Calculated properties

| Crystal | Symmetry | Case | Theory | Result |
|---|---|---|---|---|
| Cs2CuP | Cmcm | - | hybrid DFT (HSE06) | computed smallest direct gap 1.83 eV; computed E_g^SOC 1.63 eV |
| SnSi₇N₁₀ | P2₁/m | - | DFT (r2SCAN) | formation energy -1.1 eV per atom |
| Au6Sn7Si3P12 | C2 | - | perturbation theory (r2SCAN) | ε_inf specified in the AMSET settings 25.4 |
| Ba4ZnGaN4 | C2/m | (101) surface | r2SCAN+rVV10 | specific surface energy 0.6 J/m² |
| ScHfCu | I4mm | - | DFT (r2SCAN) | formation energy -0.1 eV per atom |
| LaOS | Cmce | - | strained cells' stresses (r2SCAN) | P-wave modulus (AMSET input) 150 GPa |
| Rh₂WO₆ | P-31m | - | r2SCAN+U | D_calc 8.59 g/cm^3; formation energy with respect to competing phases 59 meV atom⁻¹ |
| In₄S₃ | Pnnm | carriers: holes | HSE06 with spin-orbit coupling where it matters, at 300 K | m*_DOS,h (HSE06) 0.55 mₑ |
| Pr₃HfAs₂F₇ | P2₁/m | - | a learned potential, on a structure that the potential relaxed and DFT didn't | MLIP-relaxed volume (no DFT relaxation) 15.61 Å³ per atom; formation energy from a machine-learning potential on its own relaxed structure without DFT relaxation -3.451 eV per atom; MLIP energy above competing phases (MLIP-relaxed structure, no DFT relaxation) 71 meV atom⁻¹ |
| CsNbO2F2 | Amm2 | - | DFT (r2SCAN) | formation energy -3.1 eV per atom |
| Ca₂Se₇O₁₆ | P1 | temperature: 300 | DFT (r2SCAN) | lattice thermal conductivity along the most conductive direction at 300 K (BTE, r2SCAN) 0.79 W/(m·K); average lattice thermal conductivity κ_L at 300 K without isotope scattering (Boltzmann transport equation, r2SCAN) 0.69 W/(m·K); r2SCAN BTE 4ph share of heat-carrying phonon scattering at T = 300 K 24.4 %; phonon MFP at 50% of cumulative κ_L at 300 K from the Boltzmann transport equation with r2SCAN 7.2 nm; aa component of the lattice thermal conductivity tensor at 300 K (BTE with r2SCAN force constants) 0.69 W/(m·K); r2SCAN lattice thermal conductivity κ_L in the b direction at 300 K from the phonon Boltzmann equation 0.77 W/(m·K) |
| HgCdTe₂ | R3m | - | DFT (r2SCAN) | κ_ph ∥ c (300 K, BTE, r2SCAN) 1.25 W/(m·K) |
| HfTaSbTeO10 | Imm2 | no spin | hybrid DFT (HSE06) | computed energy band gap 1.4 eV |
| rocksalt tin monoarsenide | - | - | r2SCAN+rVV10 | computed energy band gap 0.0 eV |
| PmMgIr | P2₁/m | - | DFT (r2SCAN) | formation energy -0.7 eV per atom |
| BaMo2O7 | Pa-3 | (100) surface | DFT (r2SCAN) | VBM depth below vacuum 8.0 eV |